amorphous In-Zn oxide (In:Zn = 1:2), Zn atom (bonded to 4 O; 2.88 Å from the defect) at interstitial H (charge -1; as H on metal; nearest metals Zn at 1.6 Å, In at 1.8 Å, Zn at 2.4 Å, Zn at 2.9 Å and Zn at 3.1 Å); DFT-r2SCAN (remark: such values missed their lab check; a learned potential made the glass; usually not the lowest form at this charge); quadrupole coupling C_Q of ⁶⁷Zn 25.3 MHz; field-gradient asymmetry η 0.77